Simulation summary

Compound  Symmetry  System  Method  Result  expt.
B2 AgMg  Pm-3m, #221  (001) biaxial strain, ε = +1.5%  PBE+D3(BJ)  electronic DOS in a window of about ±0.2 eV centered on the Fermi energy 0.272 states/eV per atom; mean Fermi speed 12.69 10⁵ m/s; isotropically averaged Drude plasma energy 8.568 eV; intraband plasma frequency ω_p (E ∥ ab) 8.588 eV; bare c-axis plasma frequency ω_p,c 8.527 eV; direction-averaged resistivity scaling figure of merit (ρ_0λ) 8.980 10⁻¹⁶ Ω m²  -
ZrRuNiSi2  I-4m2  -  DFT (PBEsol)  electronic DOS in a window of about ±0.2 eV centered on the Fermi energy 0.474 states/eV per atom  -
blue gold (In2Au)  -  -  DFT-LDA  electronic DOS in a window of about ±0.2 eV centered on the Fermi energy 0.333 states/eV per atom; mean Fermi speed 11.99 10⁵ m/s  -
HfTi2ZrN4  P4mm, #99  lattice fixed to that of ZrTi2NbN4  DFT (PBEsol)  electronic DOS in a window of about ±0.2 eV centered on the Fermi energy 0.365 states/eV per atom  -
HfRh3  Pm-3m  -  WC  electronic DOS in a window of about ±0.2 eV centered on the Fermi energy 0.894 states/eV per atom; mean Fermi speed 4.305 10⁵ m/s  -
Ti2AlC MAX phase  P63/mmc  -  DFT (PBE)  electronic DOS in a window of about ±0.2 eV centered on the Fermi energy 0.334 states/eV per atom  -
MoWN2  P-6m2, #187  lattice fixed to that of TiMoN2  DFT (PBE)  electronic DOS in a window of about ±0.2 eV centered on the Fermi energy 0.503 states/eV per atom; mean Fermi speed 6.337 10⁵ m/s  -
TaSiC2  R3m, #160  -  DFT (PBEsol)  electronic DOS in a window of about ±0.2 eV centered on the Fermi energy 0.383 states/eV per atom; mean Fermi speed 3.751 10⁵ m/s; shear modulus (VRH average) 92.66 GPa; Hill Young's modulus E_H 242.2 GPa; elastic stiffness coefficient c11 400.6 GPa; elastic stiffness coefficient c12 122.9 GPa  -
LiMgPdSb  F-43m  -  DFT (r2SCAN)  electronic DOS in a window of about ±0.2 eV centered on the Fermi energy 0.098 states/eV per atom  -
osbornite (TiN)  -  uniaxially strained by +2% along [111]  DFT (PBE)  electronic DOS in a window of about ±0.2 eV centered on the Fermi energy 0.414 states/eV per atom; mean Fermi speed 7.106 10⁵ m/s; isotropically averaged Drude plasma energy 7.787 eV; intraband plasma frequency ω_p (E ∥ ab) 7.877 eV; bare c-axis plasma frequency ω_p,c 7.604 eV; direction-averaged resistivity scaling figure of merit (ρ_0λ) 5.995 10⁻¹⁶ Ω m²  unstrained TiN (Fm-3m): plasma energy = 7 eV
WTa2N3  P-6m2, #187  -  DFT (PBEsol)  electronic DOS in a window of about ±0.2 eV centered on the Fermi energy 0.358 states/eV per atom; shear modulus (VRH average) 210.2 GPa; Hill Young's modulus E_H 531.5 GPa; elastic stiffness coefficient c11 654.9 GPa; elastic stiffness coefficient c12 202.8 GPa; elastic stiffness coefficient c13 227.7 GPa  -
Al2Ti  Cmcm, #63  -  PW91  electronic DOS in a window of about ±0.2 eV centered on the Fermi energy 0.724 states/eV per atom  -
Al5Mo3  P4/mmm, #123  -  DFT-LDA  electronic DOS in a window of about ±0.2 eV centered on the Fermi energy 0.679 states/eV per atom  -
L12 ScAl3  Pm-3m  -  LAK  electronic DOS in a window of about ±0.2 eV centered on the Fermi energy 0.281 states/eV per atom; mean Fermi speed 8.542 10⁵ m/s  -
Al2MoHf3N2  P3m1, #156  -  DFT (PBEsol)  electronic DOS in a window of about ±0.2 eV centered on the Fermi energy 0.333 states/eV per atom  -
Ir3Mo  P-6m2, #187  -  LDA (VWN)  electronic DOS in a window of about ±0.2 eV centered on the Fermi energy 0.847 states/eV per atom; mean Fermi speed 4.737 10⁵ m/s  -
α-Sn  Fd-3m, #227  (001) biaxial strain, ε_∥ = -3%, ε_⊥ = 0  DFT (PBEsol)  electronic DOS in a window of about ±0.2 eV centered on the Fermi energy 0.046 states/eV per atom; E_strained − E_unstrained 21.91 meV per atom; average of the two in-plane principal stresses (tension taken as positive) -3.171 GPa  -
VTiC2  P4/mmm, #123  lattice fixed to that of TiNbC2  DFT-LDA  electronic DOS in a window of about ±0.2 eV centered on the Fermi energy 0.492 states/eV per atom; mean Fermi speed 3.881 10⁵ m/s  -
TaZrGe2  R-3m, #166  -  DFT (PBEsol)  electronic DOS in a window of about ±0.2 eV centered on the Fermi energy 0.535 states/eV per atom; mean Fermi speed 4.515 10⁵ m/s; shear modulus (VRH average) 60.36 GPa; Hill Young's modulus E_H 158.4 GPa; elastic stiffness coefficient c11 222.1 GPa; elastic stiffness coefficient c12 78.91 GPa  -
B11 AgTi  -  (001) biaxial strain, ε = +1.5%  DFT (r2SCAN)  electronic DOS in a window of about ±0.2 eV centered on the Fermi energy 0.400 states/eV per atom; isotropically averaged Drude plasma energy 4.249 eV; intraband plasma frequency ω_p (E ∥ ab) 4.728 eV; bare c-axis plasma frequency ω_p,c 3.073 eV; direction-averaged resistivity scaling figure of merit (ρ_0λ) 19.80 10⁻¹⁶ Ω m²; product of resistivity and electron mean free path in the ab plane 16.88 10⁻¹⁶ Ω m²  -
niccolite (NiAs)  -  uniaxially strained by +1.5% along [0001]  DFT (r2SCAN)  electronic DOS in a window of about ±0.2 eV centered on the Fermi energy 0.455 states/eV per atom; mean Fermi speed 6.567 10⁵ m/s; isotropically averaged Drude plasma energy 6.734 eV; intraband plasma frequency ω_p (E ∥ ab) 6.620 eV; bare c-axis plasma frequency ω_p,c 6.957 eV; direction-averaged resistivity scaling figure of merit (ρ_0λ) 8.405 10⁻¹⁶ Ω m²  -
MoZr2N  P6_3/mmc, #194  -  AM05  electronic DOS in a window of about ±0.2 eV centered on the Fermi energy 1.039 states/eV per atom  -
hcp Cd  -  -  DFT (PBEsol)  electronic DOS in a window of about ±0.2 eV centered on the Fermi energy 0.221 states/eV per atom; mean Fermi speed 14.20 10⁵ m/s  -
beta′-AlNi2Ti  -  -  DFT (PBEsol)  electronic DOS in a window of about ±0.2 eV centered on the Fermi energy 0.855 states/eV per atom; mean Fermi speed 3.083 10⁵ m/s; isotropically averaged Drude plasma energy 4.265 eV; direction-averaged resistivity scaling figure of merit (ρ_0λ) 8.879 10⁻¹⁶ Ω m²  -